Formula	Space group	Case	Method	Remark	Result
gaseous SiMe2(NEt2)⁻	-	singlet, anion of: (diethylamido)dimethylsilicon	ωB97X-D3(BJ)	-	vibrational zero-point energy 5.750 eV
pristine (100) surface of TiN	-	reaction [C6H6N]* + WF6 → F* + [C6H6N]WF5 at a full inhibitor layer of aniline (bound by aniline → C6H6N* + ½ H2; 4.5 per nm²), surface cell area 1.78 nm²	optB88-vdW//r2SCAN+rVV10	not checked against measurements; from a constrained structure, not a true saddle; other bonds change too; the top may be a constrained point on the way into the layer	transition-state energy relative to the separated reactants 1.11 eV
electron-induced dipolar dissociation of gaseous SbCl₂I into I⁻ and SbCl₂⁺	-	-	B2GP-PLYP-D3(BJ)//ωB97X-D3(BJ)	not checked against measurements	0 K thermochemical threshold energy 7.54 eV
bare W(110)	-	bis(ethylcyclopentadienyl)ruthenium adsorbed on a full inhibitor layer of acetylacetone (enol) (bound by Hacac → C5H7O2* + ½ H2; 2.7 per nm²), less one molecule per cell,, 1.48 nm² cell	rev-vdW-DF2//r2SCAN+rVV10	not checked against measurements	molecular ΔE_ads (negative for binding) -1.23 eV
slab model of the orthorhombic Pca21 Hf₀.₅Zr₀.₅O₂ (101) surface (free-standing, 8 cation layers)	-	polar axis [001], Hf planes alternating with Zr planes, adsorbed F⁻ (positive face) and F on O sites (negative face), each at a coverage of 2 per 37 Å²	one-shot HSE06 on r2SCAN+rVV10 orbitals and geometries	not checked against measurements; it may have no barrier to the lower form; only metastable; the k-mesh can miss a band edge	electron affinity of the P+ face measured from the bulk E_C 1.17 eV; E_vac − E_CBM(bulk) at the negative polar face 2.32 eV
gaseous SnMe2(NH2)2	-	name: diamidodimethyltin	ωB97M-V without VV10//ωB97X-D3(BJ)	-	electric dipole moment 0.70 D
hydrogen-passivated Si(100)-2×1 surface with a single H on every dimer atom	-	Hf atom (bonded to 4 Cl and H) of intact adsorbed HfCl4, at a coverage of 0.85/nm²	r2SCAN on r2SCAN+rVV10 geometries	less sure, as electrons probably drifted into a level that the hole pulls down	Bader charge of Hf with the core hole (hole charge included) 2.28 e; Bader electron gain ΔN of the adsorbate in response to core ionization (overestimates the transferred charge) 0.19
amorphous mixed oxide of indium, gallium and zinc in the atomic proportions 5:1:3	-	O atom (neighbours Ga at 1.84 Å (which has 4 O), In at 2.19 Å (6 O), In at 2.28 Å (6 O), Zn at 2.35 Å (5 O); 2.68 Å from the defect) at an O vacancy (charge +2; the missing O was bonded to 2 In and 1 Zn; nearest metals Zn at 2.2 Å, In at 2.3 Å, In at 2.7 Å, Zn at 3.2 Å and In at 3.3 Å)	LAK on r2SCAN geometries	such values missed their lab check; a learned potential made the glass	¹⁷O QCC (C_Q) 3.20 MHz; η (EFG) 0.68
gas-phase dissociative ionization e⁻ + TiCl(OMe) → Ti(OMe)⁺ + Cl + 2 e⁻	-	-	PBE0-D3(BJ)//ωB97X-D3(BJ)	not checked against measurements	0 K thermochemical threshold energy 11.32 eV
monoclinic hafnia	-	ruthenium substituting for hafnium, μ_tot(q = -1) = 1 μB, μ_tot(q = -2) = 0 μB	HISS	such values missed their lab check	Franck–Condon energy E_FC in final charge state -1, from the ground-state geometry of initial charge state -2 1.01 eV; dimensionless Huang–Rhys coupling constant S for the defect relaxing in charge state -1 from its charge -2 geometry 20; accepting-mode phonon energy ħΩ for charge state -1, along the -1/-2 configuration coordinate 44 meV; Franck–Condon energy E_FC in final charge state -2, from the ground-state geometry of initial charge state -1 0.97 eV; dimensionless Huang–Rhys coupling constant S for the defect relaxing in charge state -2 from its charge -1 geometry 20; accepting-mode phonon energy ħΩ for charge state -2, along the -1/-2 configuration coordinate 42 meV
amorphous mixed oxide of indium, gallium and zinc in the atomic proportions 1:1:2	-	Zn atom (neighbours O at 1.93, 2.02, 2.02 and 2.03 Å; nearest metal Zn at 2.93 Å; 3.92 Å from the defect) at interstitial H (charge +1; as a hydroxyl; nearest metals Zn at 2.3 Å, In at 2.5 Å, Zn at 2.6 Å, In at 2.7 Å and Zn at 3.2 Å)	HSE06 on r2SCAN geometries	such values missed their lab check; a learned potential made the glass	C_Q(⁶⁷Zn) 17.4 MHz; η (EFG) 0.63
a free-standing (101) film of 5 cation layers cut from tetragonal (P42/nmc) ZrO2	-	indexed on a 3.6 × 3.6 × 5.2 Å cell, 1×2 cell, bare	r2SCAN+rVV10	not checked against measurements	average bond length d_avg of surface O coordinated to 2 metal atoms 2.07 angstrom; mean Bader charge of 2-coordinate oxygen at the surface -1.30 e; average bond length d_avg of surface O coordinated to 3 metal atoms 2.21 angstrom; mean Bader charge of 3-coordinate oxygen at the surface -1.35 e; average bond length d_avg of surface O coordinated to 4 metal atoms 2.22 angstrom; mean Bader charge of 4-coordinate oxygen at the surface -1.34 e
clean InP(001) with the (2×4) mixed-dimer reconstruction	-	reaction Si2H6(g) → SiH3* + SiH3* (dissociative adsorption; SiH3 goes to the P atom and SiH3 to the In atom) at the two atoms of one dimer (bare In and bare P), 2.77 nm² supercell	RPBE//r2SCAN+rVV10	r2SCAN+rVV10 missed its lab check on barriers	transition-state energy relative to the adsorbed state 1.04 eV; transition-state energy relative to the separated reactants 1.19 eV; activation energy of the reverse reaction 0.71 eV; overall activation energy, largest rise from any state to a later one 1.19 eV
the gas-phase reaction Be(OEt)2 → BeH(OEt) + MeCHO	-	-	transition-state theory on ωB97M-V//PBE0-D3(BJ)	not checked against measurements; the saddle lies below the separated products	log10 of the high-pressure-limit rate constant in s⁻¹ at 200 °C -7.3; log10 of the high-pressure-limit rate constant in s⁻¹ at 300 °C -3.6; log10 of the high-pressure-limit rate constant in s⁻¹ at 400 °C -1.1
bilayer of WSSe (Se-W-S from the bottom) on MoSSe (Se-Mo-S from the bottom) in AbA BaB stacking	-	stacking sequence read from the bottom up, capital letters denote anions, lattice-matched by strain	HSE06 on r2SCAN+rVV10 geometries	not checked against measurements	valence band maximum at the Γ point with respect to the top-surface vacuum level -6.144 eV; fraction of the VBM state localized on layer 1 from the bottom 13 %; fraction of the VBM state localized on layer 2 from the bottom 87 %; CBM energy at the K point referenced to the top-surface vacuum level -5.079 eV; proportion of the conduction-band-edge state localised in layer 1 from the bottom 100 %; proportion of the conduction-band-edge state localised in layer 2 from the bottom 0.00 %
cubic Cu (copper)	#225	Ge solute–vacancy exchange jump into a neighboring Cu site, hop length 2.53 Å, hop vector (0, 0.5, 0.5) in units of the lattice vectors a, b, c	RPBE	not checked against measurements	migration barrier 0.46 eV